[PBE0-D3(BJ)] the gas-phase reaction Fe(mmp)3 → Fe(mmp)2 + mmp, mmp: 1-methoxy-2-methyl-2-propoxo (remark: not checked against measurements): DH_298 (bond dissociation enthalpy) = 251.0 kJ mol⁻¹, reaction entropy at 298 K and 1 bar = 221 J/(mol K)
[ωB97M-V//ωB97X-D3(BJ)] the gas-phase dissociation Ru(CO)3(OH2)⁺ → Ru(CO)3 + H2O⁺ (remark: not checked against measurements): E_diss at 0 K = 6.80 eV
[B3LYP-D4/C-PCM] second transition state in the aqueous cleavage of the Si-Si bond of SiH2(OH)-SiF3 (a cluster model of silicon) by HF, 3 further explicit waters, etchant at 1 mol/L, associative path; at this point: Si-Si breaks: Si-Si bond distance (bond to the leaving group) = 3.183 Å, magnitude of the unstable-mode frequency = 54 1/cm
[r2SCAN+rVV10] one Na atom on free-standing monolayer 1H-MoSe2 with O in place of one Se of the upper face, where it lands from below (remark: the spin state depends on the k-mesh): Hirshfeld magnetic moment of Na = 0.00 μ_B, spin moment of the whole cell (N↑ − N↓) = 1 μ_B
[HSE06-D3(BJ)//r2SCAN+rVV10] clean anatase TiO2(001), etch step F2(g) → F (on 1 O and 2 Ti) + F (on 1 Ti) (F2 breaking its F-F bond), 1.28 nm² cell (remark: not checked against measurements): energy of reaction, separated reactants to product = -3.47 eV
[scalar-relativistic Hartree-Fock] single gas-phase pair of neutral Fe and Ir atoms, lowest electronic state found, spin-unrestricted (remark: unlike r2SCAN's): N↑ − N↓ at 1.4 Å separation = 3, N↑ − N↓ at 1.8 Å separation = 7, N↑ − N↓ at 2 Å separation = 3
[DD-PBE0 on HSE06 geometries] sinoite (Si2N2O), O-H pair (O_{N}–H_{i}), charge -1, spin 1/2, about C1 symmetry, nucleus: Si with 1 O at 1.76 Å, 3 N at 1.77 to 1.82 Å and 1 Si at 2.48 Å, with the most spin (remark: this charge is never the stable one; the isotropic part lacks core polarization): ²⁹Si isotropic hyperfine coupling constant = -463 MHz, axial component b of the ²⁹Si hyperfine tensor (A∥ = a + 2b) = -29.1 MHz
[scalar-relativistic MP2] single gas-phase pair of neutral Li and Hf atoms, lowest electronic state found, relative to the separate atoms (remark: not checked against measurements): E_int at R = 0.4 Å = 677.3 eV, E_int at R = 0.45 Å = 485.3 eV, E_int at R = 0.5 Å = 354.1 eV, E_int at R = 0.6 Å = 199.4 eV
[LAK on r2SCAN geometries] amorphous In-Zn oxide (In:Zn = 1:5), O atom (bonded to 4 Zn; 2.89 Å from the defect) at interstitial H (charge +1; as a hydroxyl; nearest metals Zn at 2.4 Å, Zn at 2.5 Å, Zn at 2.5 Å, Zn at 2.6 Å and Zn at 2.7 Å) (remark: such values missed their lab check; a learned potential made the glass; includes a lasting rearrangement of the glass): ¹⁷O quadrupolar coupling constant C_Q = -2.05 MHz
[r2SCAN + Boltzmann transport with a constant relaxation time] CaCuP [P6_3/mmc, #194], r2SCAN structure (remark: this method missed its lab check on Hall coefficients for a constant mean free path; its Fermi surface is small, so slight doping could change this greatly; it has a gap, or nearly one, in some functional, so may be no metal; a component's sign depends on the scattering that is assumed; so anisotropic that a polycrystal's value can lie far from the mean): ordinary Hall coefficient R0 at 295 K in a weak field parallel to a (negative for electron-like carriers) = 649 ×10⁻¹⁰ m³/C, normal Hall coefficient at 295 K in a weak magnetic field parallel to c (negative for n-type conduction) = 1490 ×10⁻¹⁰ m³/C, direction-averaged ordinary low-field Hall coefficient RH at 295 K (negative for electrons) = 930 ×10⁻¹⁰ m³/C
[r2SCAN on r2SCAN+rVV10 geometries] amorphous Si3N4 slab terminated by NH2 (4.3 nm⁻²) and NH (4.3 nm⁻²), Hf atom (bonded to 4 Br, and to 2 N of the surface) of intact adsorbed HfBr4, coverage 0.86 per nm² (remark: one small patch, and a learned potential made the glass; the surface is metastable, as it has a lower form; at best metastable, as a reacted form is lower; less sure, as electrons probably drifted into a level that the hole pulls down): Bader charge on Hf in the core-hole state, including the charge of the hole = 2.20 e, core-hole-induced increase in the adsorbate's Bader electron count (overestimates CT) = 0.34
[B2GP-PLYP-D3(BJ)//ωB97X-D3(BJ)] gas-phase dissociative electron attachment e⁻ + Sn(OH)(acac) → Sn(acac) + OH⁻, acac: acetylacetonato (remark: not checked against measurements): thermodynamic threshold energy at 0 K = 2.32 eV
[PBEsol on r2SCAN+rVV10 geometries] superlattice of alternating (111) layers of perovskite SrTiO3 and CaHfO3, 2 and 2 cation planes in turn, stress-free, space group R3, pseudocubic axes a ≤ b ≤ c (remark: not checked against measurements): ⟨Z*aa⟩ of Sr = 2.49 e, average Sr Born charge Z* parallel to b = 2.49 e, average Born effective charge of Sr along the c axis = 2.49 e, ⟨Z*aa⟩ of Ca = 2.46 e, average Ca Born charge Z* parallel to b = 2.46 e, average Born effective charge of Ca along the c axis = 2.46 e
[HSE06-D3(BJ)//r2SCAN+rVV10] OH-terminated amorphous Al2O3 (7.2 OH nm⁻²), reaction O-H* + MoO2Cl2 → O-MoO2Cl* + HCl at a full inhibitor layer of ethanol (bound by EtOH + OH* → C2H5O* + H2O; 5.4 per nm²), less one molecule per cell,, 1.11 nm² cell (remark: not checked against measurements; one patch of a glass that a learned potential made; the slab has a lower form): transition-state energy relative to the separated reactants = -0.50 eV, Ea from the adsorbed state = 0.44 eV, E(adsorbed products) − E(separated reactants) = -0.54 eV, reaction energy to the fully separated products, referenced to the separated reactants = -0.52 eV
[scalar-relativistic r2SCAN] single gas-phase pair of neutral Si and Bi atoms, lowest electronic state found, spin-unrestricted: N↑ − N↓ at 1.2 Å separation = 1, N↑ − N↓ at 1.3 Å separation = 1, N↑ − N↓ at 1.4 Å separation = 1, N↑ − N↓ at 1.5 Å separation = 1, N↑ − N↓ at 1.6 Å separation = 1, N↑ − N↓ at 1.8 Å separation = 1
[optB88-vdW//rev-vdW-DF2] Al(CH3)3 adsorbed on Al/Ni-terminated NiAl(110) precovered with 3.7 (Cp) per nm², 1.64 nm² cell (remark: a rough estimate, and no saddle): energy required to push the molecule through the adsorbed layer, relative to the gas = 0.28 eV
[transition-state theory on rev-vdW-DF2//r2SCAN+rVV10] hydroxylated (101) surface of α-cristobalite SiO2, 4.9 OH nm⁻², all single silanols, reaction O-InMe2* + H2O → O-InMe(OH)* + CH4 (co-reactant's ligand exchange; following O-H* + InMe3 → O-InMe2* + CH4; the grafted In is bonded to one O and one OH of the surface), 1.63 nm² cell (remark: r2SCAN+rVV10 missed its lab check on barriers): common logarithm of the barrier-crossing frequency per free site, in s⁻¹, from the gas at 1 Torr and 100 °C = -3.4, common logarithm of the barrier-crossing frequency per free site, in s⁻¹, from the gas at 1 Torr and 200 °C = -2.3, common logarithm of the barrier-crossing frequency per free site, in s⁻¹, from the gas at 1 Torr and 300 °C = -1.5, common logarithm of the barrier-crossing frequency per free site, in s⁻¹, from the gas at 1 Torr and 400 °C = -0.9, log₁₀ of the first-order rate constant for reaction from the adsorbed state, in s⁻¹, at 100 °C = -0.6, log₁₀ of the first-order rate constant for reaction from the adsorbed state, in s⁻¹, at 200 °C = 2.4
[DD-PBE0] H interstitial in amorphous Ga-Zn-O (Ga:Zn = 1:5), 150-atom sample no. 7, Fermi level at the conduction band minimum, against ½H2 (remark: a learned potential made the glass; not checked against measurements; includes a lasting rearrangement of the glass): minimum formation energy across sites in the -1 charge state (O–H configuration with two electrons trapped nearby) = -0.51 eV
[r2SCAN] near-interfacial V_O in an amorphous SiO2/InGaZnO4 bilayer, both layers amorphous, 0.1 Å into the amorphous SiO2 from interface 2, total charge 0, reaction: the O vacancy + H2 → 2 H on its cations (remark: one path at one site in one model; not checked against measurements): activation barrier in the forward direction = 1.35 eV, reverse reaction barrier = 2.25 eV, reaction energy, ΔE = -0.90 eV
[HSE06-D3(BJ) on r2SCAN+rVV10 geometries] one F atom on free-standing monolayer 1H-MoS2 with O in place of one S of the upper face, at the transition state for passing through: magnetic moment from the integrated net spin density = 1 μ_B, calculated Eg at Γ (81-atom periodic sheet) = 0.96 eV
[scalar-relativistic ωB97M-V] single gas-phase pair of neutral Se and Cd atoms, lowest electronic state found, relative to the separate atoms (remark: not checked against measurements): E_int at R = 0.7 Å = 791.3 eV, E_int at R = 0.8 Å = 487.5 eV, E_int at R = 0.9 Å = 298.3 eV, E_int at R = 1 Å = 182.6 eV, E_int at R = 1.1 Å = 113.5 eV, E_int at R = 1.2 Å = 71.76 eV
[rev-vdW-DF2] Si3H8 on Si-terminated RhSi(011) (MnP prototype, axes b < a < c) (remark: some starts fell apart, so it may be short-lived): ZPE change on adsorption = -0.07 eV, adsorbate net charge from Bader charge analysis = -0.07 e, change in work function due to adsorption of one adsorbate per 1.58 nm² = -0.26 eV, upper end of the adsorbate's harmonic vibrational spectrum = 2117 1/cm
[r2SCAN-D4//ωB97X-D3(BJ)] formation of the NH3⁺/AlCl⁻ ion pair in electron collisions with free AlCl(NH3) molecules (remark: not checked against measurements): thermodynamic threshold energy at 0 K = 10.12 eV
[HSE06 on r2SCAN geometries] amorphous indium gallium zinc oxide with an atomic ratio of In:Ga:Zn = 1:1:2, Ga atom (bonded to 4 O; 3.64 Å from the defect) at interstitial H (charge +1; as a hydroxyl; nearest metals In at 2.5 Å, Zn at 2.5 Å, In at 2.7 Å, In at 2.7 Å and Zn at 2.7 Å) (remark: such values missed their lab check; a learned potential made the glass): nuclear quadrupole coupling constant C_Q of ⁷¹Ga = 18.6 MHz
[HSE06-D3//r2SCAN+rVV10] EtOH adsorbed on Si0.5Ge0.5(100), with OH on each dimer's Si and H on its Ge, on alternate sides of the row, coverage 0.82 per nm², intact (remark: not checked against measurements; one random arrangement of the alloy): Ead (negative values indicate attraction to the surface) = -0.73 eV
[r2SCAN with semicore states] a-InGaZnO4 obtained at a quenching rate of 270 K ps⁻¹, O atom (bonded to 1 Ga and 3 Zn at 1.92 to 2.31 Å), defect-free, quenched sample 8 (remark: such values missed their lab check; a learned potential made the glass): ¹⁷O quadrupolar coupling constant C_Q = -2.93 MHz
[HSE06 on r2SCAN geometries] amorphous indium zinc oxide with an atomic In:Zn ratio of 5:1, In atom (bonded to 5 O; 3.72 Å from the defect) at an O vacancy (charge 0; the missing O was bonded to 1 In and 2 Zn; nearest metals In at 1.7 Å, Zn at 1.7 Å, Zn at 2.6 Å, In at 3.5 Å and In at 3.6 Å) (remark: such values missed their lab check, which had only other elements; a learned potential made the glass): ¹¹⁵In quadrupolar coupling constant C_Q = 237 MHz
[r2SCAN + Boltzmann transport with a constant relaxation time] 9R Li, r2SCAN structure (remark: this method missed its lab check on Hall coefficients for a constant mean free path): ordinary Hall coefficient R0 at 295 K in a weak field parallel to a (negative for electron-like carriers) = -1.33 ×10⁻¹⁰ m³/C, normal Hall coefficient at 295 K in a weak magnetic field parallel to c (negative for n-type conduction) = -1.19 ×10⁻¹⁰ m³/C, direction-averaged ordinary low-field Hall coefficient RH at 295 K (negative for electrons) = -1.28 ×10⁻¹⁰ m³/C
[PBEsol on r2SCAN geometries] interstitial Ru in amorphous La2Si2O7, charge +4, Fermi level at mid-gap, mean over cells' lowest sites (remark: not checked against measurements; a learned potential made the glass): heat of solution relative to bulk Ru = 5.18 eV, insertion energy relative to an isolated Ru atom = -2.59 eV
[r2SCAN+rVV10//rev-vdW-DF2] cyclo-[C(CH2CH3)(SiH2)CHCHCHCH] on Si-terminated CoSi2(111) (remark: the same calculation in rev-vdW-DF2 missed its lab check): ΔE_form with CH4, SiH4 and H2 gases as the energy reference = 6.46 eV
[DD-RSH-CAM] Ge, substitutional Re dopant (remark: a further charge may be stable; this method missed its lab check): highest stable charge q = 0.00 e, lower end of the stable charge-state range = -1 e
[rev-vdW-DF2] reaction MoH(cyclo[CCHCHCHCH])(CO)3* → MoH(CO)3* + cyclo[CCHCHCHCH]* on Mo(110) (remark: this method puts whole depositions too far uphill): reaction energy E_rxn, non-interacting separate adsorbates = -0.47 eV